First-principles data

Calculations on Pd12Al3Sb (space group P4/mmm) with DFT-r2SCAN yield a ρ × λ (worst axis) of 18.6 ×10⁻¹⁶ Ω m².